Simulation summary

monoclinic RbAg2IBr2 in P21/m by r2SCAN+rVV10 => number of 4p electrons per rubidium atom in filled states 6.0, centre of gravity of the occupied Rb 4p states with respect to the top of the valence band -9.80 eV, number of 4d electrons per silver atom in filled states 9.9, centre of gravity of the occupied Ag 4d states with respect to the top of the valence band -2.81 eV, number of 5p electrons per iodine atom in filled states 5.4, centre of gravity of the occupied I 5p states with respect to the top of the valence band -2.04 eV
cubic Ni6GaGe in Fm-3m by r2SCAN => number of 3d electrons per nickel atom in filled states 8.8, barycentre of the filled part of the Ni 3d band referenced to the Fermi energy -2.03 eV, number of 4s electrons per gallium atom in filled states 1.3, barycentre of the filled part of the Ga 4s band referenced to the Fermi energy -7.53 eV, number of 4p electrons per gallium atom in filled states 2.5, barycentre of the filled part of the Ga 4p band referenced to the Fermi energy -4.37 eV
Y3Ga5O12 in Ia-3d by r2SCAN => number of 2p electrons per oxygen atom in filled states 5.0, centre of gravity of the occupied O 2p states with respect to the top of the valence band -1.73 eV
tetragonal Hf3MnIr2 in P4/mmm by r2SCAN => number of 5d electrons per hafnium atom in filled states 3.0, barycentre of the filled part of the Hf 5d band referenced to the Fermi energy -3.21 eV, number of 3d electrons per manganese atom in filled states 6.0, barycentre of the filled part of the Mn 3d band referenced to the Fermi energy -1.49 eV, number of 5d electrons per iridium atom in filled states 7.9, barycentre of the filled part of the Ir 5d band referenced to the Fermi energy -3.72 eV
tetragonal RbAs4F13 in I-4 by r2SCAN => number of 4p electrons per rubidium atom in filled states 6.0, centre of gravity of the occupied Rb 4p states with respect to the top of the valence band -7.52 eV, number of 4s electrons per arsenic atom in filled states 1.6, centre of gravity of the occupied As 4s states with respect to the top of the valence band -5.96 eV, number of 4p electrons per arsenic atom in filled states 1.3, centre of gravity of the occupied As 4p states with respect to the top of the valence band -3.73 eV
monoclinic Rb2KPaCl8 in P2/m by r2SCAN+rVV10 => number of 4p electrons per rubidium atom in filled states 6.0, centre of gravity of the occupied Rb 4p states with respect to the top of the valence band -9.68 eV, number of 3p electrons per potassium atom in filled states 6.0, centre of gravity of the occupied K 3p states with respect to the top of the valence band -12.37 eV, number of 6d electrons per protactinium atom in filled states 2.5, number of 5f electrons per protactinium atom in filled states 1.6
monoclinic AcSnF7 in P21 by r2SCAN => number of 6d electrons per actinium atom in filled states 0.8, centre of gravity of the occupied Ac 6d states with respect to the top of the valence band -1.89 eV, number of 5f electrons per actinium atom in filled states 0.4, centre of gravity of the occupied Ac 5f states with respect to the top of the valence band -1.31 eV, number of 5s electrons per tin atom in filled states 0.5, centre of gravity of the occupied Sn 5s states with respect to the top of the valence band -5.43 eV
monoclinic C6H8Ag5N3O11S2 in C2/m by r2SCAN+rVV10 => number of 4d electrons per silver atom in filled states 9.9, centre of gravity of the occupied Ag 4d states with respect to the top of the valence band -2.20 eV, number of 2p electrons per carbon atom in filled states 2.7, centre of gravity of the occupied C 2p states with respect to the top of the valence band -5.60 eV, number of 2p electrons per oxygen atom in filled states 4.7, centre of gravity of the occupied O 2p states with respect to the top of the valence band -4.44 eV
monoclinic K2LiInBr6 in P21/c by r2SCAN+rVV10 => number of 3p electrons per potassium atom in filled states 6.0, centre of gravity of the occupied K 3p states with respect to the top of the valence band -11.58 eV, number of 5s electrons per indium atom in filled states 0.9, centre of gravity of the occupied In 5s states with respect to the top of the valence band -5.40 eV, number of 5p electrons per indium atom in filled states 1.5, number of 4p electrons per bromine atom in filled states 5.5
monoclinic Mg2AgAu3 in C2/m by r2SCAN => number of 4d electrons per silver atom in filled states 9.9, barycentre of the filled part of the Ag 4d band referenced to the Fermi energy -5.18 eV, number of 5d electrons per gold atom in filled states 9.8, barycentre of the filled part of the Au 5d band referenced to the Fermi energy -4.73 eV
rhombohedral CrMn4Co10Si5 in R-3m by r2SCAN => number of 3d electrons per chromium atom in filled states 5.2, barycentre of the filled part of the Cr 3d band referenced to the Fermi energy -2.13 eV, number of 3d electrons per manganese atom in filled states 5.8, barycentre of the filled part of the Mn 3d band referenced to the Fermi energy -2.50 eV, number of 3d electrons per cobalt atom in filled states 8.0, barycentre of the filled part of the Co 3d band referenced to the Fermi energy -2.23 eV
monoclinic NaHg2GaF8 in P2/m by r2SCAN => number of 2p electrons per fluorine atom in filled states 5.7, centre of gravity of the occupied F 2p states with respect to the top of the valence band -2.39 eV
trigonal Cs2ReF6 in P-3m1 by r2SCAN => number of 5p electrons per cesium atom in filled states 6.0, centre of gravity of the occupied Cs 5p states with respect to the top of the valence band -7.55 eV, number of 5d electrons per rhenium atom in filled states 4.4, centre of gravity of the occupied Re 5d states with respect to the top of the valence band -3.37 eV, number of 2p electrons per fluorine atom in filled states 5.6, centre of gravity of the occupied F 2p states with respect to the top of the valence band -4.93 eV
PuAgCd in P-6m2 by r2SCAN => number of 4d electrons per cadmium atom in filled states 9.9, barycentre of the filled part of the Cd 4d band referenced to the Fermi energy -9.15 eV
tetragonal Ti5Tc4Cu in P4/mmm by r2SCAN => number of 3d electrons per titanium atom in filled states 2.9, barycentre of the filled part of the Ti 3d band referenced to the Fermi energy -1.89 eV, number of 4d electrons per technetium atom in filled states 6.3, barycentre of the filled part of the Tc 4d band referenced to the Fermi energy -2.05 eV, number of 3d electrons per copper atom in filled states 9.6, barycentre of the filled part of the Cu 3d band referenced to the Fermi energy -3.61 eV
Sc5Sn2Ge2 in Cmce by r2SCAN => number of 4s electrons per germanium atom in filled states 1.4, barycentre of the filled part of the Ge 4s band referenced to the Fermi energy -8.58 eV, number of 4p electrons per germanium atom in filled states 3.3, barycentre of the filled part of the Ge 4p band referenced to the Fermi energy -2.45 eV
KCuGa2Cl8 in P-3 by r2SCAN+rVV10 => number of 3p electrons per potassium atom in filled states 6.0, centre of gravity of the occupied K 3p states with respect to the top of the valence band -14.05 eV, number of 3d electrons per copper atom in filled states 9.9, centre of gravity of the occupied Cu 3d states with respect to the top of the valence band -0.48 eV, number of 4s electrons per gallium atom in filled states 0.8, centre of gravity of the occupied Ga 4s states with respect to the top of the valence band -9.18 eV
ZrAu5 in C2/m by r2SCAN => number of 4d electrons per zirconium atom in filled states 3.1, barycentre of the filled part of the Zr 4d band referenced to the Fermi energy -3.11 eV, number of 5d electrons per gold atom in filled states 9.7, barycentre of the filled part of the Au 5d band referenced to the Fermi energy -4.65 eV
orthorhombic La3MnSi2 in Pnma by r2SCAN => number of 3p electrons per silicon atom in filled states 3.1, barycentre of the filled part of the Si 3p band referenced to the Fermi energy -1.87 eV
orthorhombic NbVMo in Imma by r2SCAN => number of 4d electrons per niobium atom in filled states 4.1, barycentre of the filled part of the Nb 4d band referenced to the Fermi energy -1.95 eV, number of 3d electrons per vanadium atom in filled states 3.9, barycentre of the filled part of the V 3d band referenced to the Fermi energy -1.70 eV, number of 4d electrons per molybdenum atom in filled states 5.3, barycentre of the filled part of the Mo 4d band referenced to the Fermi energy -2.50 eV
SrIrPdGe2 in P4/nmm by r2SCAN => number of 4p electrons per germanium atom in filled states 2.9, barycentre of the filled part of the Ge 4p band referenced to the Fermi energy -3.41 eV
monoclinic Sr3InGa3 in C2/m by r2SCAN => number of 5s electrons per indium atom in filled states 1.2, barycentre of the filled part of the In 5s band referenced to the Fermi energy -5.67 eV, number of 5p electrons per indium atom in filled states 2.4, barycentre of the filled part of the In 5p band referenced to the Fermi energy -2.45 eV, number of 4s electrons per gallium atom in filled states 1.3, barycentre of the filled part of the Ga 4s band referenced to the Fermi energy -5.95 eV
LuSeBr in Pmmn by r2SCAN+rVV10 => number of 5d electrons per lutetium atom in filled states 1.8, number of 4f electrons per lutetium atom in filled states 14, centre of gravity of the occupied Lu 4f states with respect to the top of the valence band -4.19 eV, number of 4p electrons per selenium atom in filled states 4.7, centre of gravity of the occupied Se 4p states with respect to the top of the valence band -1.81 eV, number of 4p electrons per bromine atom in filled states 5.3
trigonal ordered In0.5Ga0.5MoO4 in P-3m1 by r2SCAN+U => number of 5s electrons per indium atom in filled states 1.9, centre of gravity of the occupied In 5s states with respect to the top of the valence band -0.79 eV, number of 5p electrons per indium atom in filled states 0.4, centre of gravity of the occupied In 5p states with respect to the top of the valence band -3.38 eV, number of 4s electrons per gallium atom in filled states 0.4, centre of gravity of the occupied Ga 4s states with respect to the top of the valence band -7.34 eV
Ni3Cu2Ga2 in C2/m by r2SCAN => number of 3d electrons per nickel atom in filled states 8.9, barycentre of the filled part of the Ni 3d band referenced to the Fermi energy -1.80 eV, number of 3d electrons per copper atom in filled states 9.7, barycentre of the filled part of the Cu 3d band referenced to the Fermi energy -3.32 eV, number of 4s electrons per gallium atom in filled states 1.3, barycentre of the filled part of the Ga 4s band referenced to the Fermi energy -7.45 eV
tetragonal LaMnRuSi2 in I-4m2 by r2SCAN => number of 4d electrons per ruthenium atom in filled states 7.5, barycentre of the filled part of the Ru 4d band referenced to the Fermi energy -2.51 eV, number of 3p electrons per silicon atom in filled states 2.9, barycentre of the filled part of the Si 3p band referenced to the Fermi energy -3.17 eV
Pd12Pt5Ag in C2/m by r2SCAN => number of 4d electrons per palladium atom in filled states 9.2, barycentre of the filled part of the Pd 4d band referenced to the Fermi energy -2.64 eV, number of 5d electrons per platinum atom in filled states 8.9, barycentre of the filled part of the Pt 5d band referenced to the Fermi energy -3.00 eV, number of 4d electrons per silver atom in filled states 9.8, barycentre of the filled part of the Ag 4d band referenced to the Fermi energy -4.25 eV
hexagonal SrGaGe in P-6m2 by r2SCAN => number of 4s electrons per gallium atom in filled states 1.1, barycentre of the filled part of the Ga 4s band referenced to the Fermi energy -7.51 eV, number of 4p electrons per gallium atom in filled states 2.6, barycentre of the filled part of the Ga 4p band referenced to the Fermi energy -3.34 eV, number of 4s electrons per germanium atom in filled states 1.3, barycentre of the filled part of the Ge 4s band referenced to the Fermi energy -9.40 eV
hexagonal TbNi4B in P6/mmm by r2SCAN => number of 5d electrons per terbium atom in filled states 2.3, barycentre of the filled part of the Tb 5d band referenced to the Fermi energy -3.04 eV, number of 3d electrons per nickel atom in filled states 8.8, barycentre of the filled part of the Ni 3d band referenced to the Fermi energy -2.16 eV, number of 2p electrons per boron atom in filled states 2.7, barycentre of the filled part of the B 2p band referenced to the Fermi energy -4.52 eV
V6FeIr in Amm2 by r2SCAN => number of 3d electrons per vanadium atom in filled states 4.0, barycentre of the filled part of the V 3d band referenced to the Fermi energy -1.77 eV, number of 3d electrons per iron atom in filled states 6.8, barycentre of the filled part of the Fe 3d band referenced to the Fermi energy -2.46 eV, number of 5d electrons per iridium atom in filled states 7.8, barycentre of the filled part of the Ir 5d band referenced to the Fermi energy -4.28 eV
orthorhombic CaMgO2 in Pmmn by r2SCAN => number of 2p electrons per oxygen atom in filled states 5.5, centre of gravity of the occupied O 2p states with respect to the top of the valence band -1.41 eV
cubic AgMn7O12 in Im-3 by r2SCAN+U => number of 4d electrons per silver atom in filled states 9.9, barycentre of the filled part of the Ag 4d band referenced to the Fermi energy -1.75 eV, number of 3d electrons per manganese atom in filled states 4.9, barycentre of the filled part of the Mn 3d band referenced to the Fermi energy -4.57 eV, number of 2p electrons per oxygen atom in filled states 5.0, barycentre of the filled part of the O 2p band referenced to the Fermi energy -4.16 eV